DFT results

At the DD-PBE0 level, N occupying the oxygen site in a-InGaZnO$_4$ cooled from the melt at 3 K/ps (in place of an O atom that had three In nearest neighbors at 2.06, 2.09 and 2.10 Å) (remark: a learned potential made the glass; not checked against measurements, and a related check on crystals missed; one site in one model) shows a (-/+) level's depth below the conduction band minimum of 1.20 eV and a (-/+) level relative to the valence band maximum of 2.38 eV.